Sr3Rh4Zn2 (C2/m) by PET-OMAD-S (machine-learned potential) → formation energy -0.30 eV per atom